Calculated properties

- W3TiS2Se6 (space group Pm): PET-OMat-S (machine-learned potential) (remark: doubtful: it includes the strain energy of another functional's geometry) formation energy -0.68 eV per atom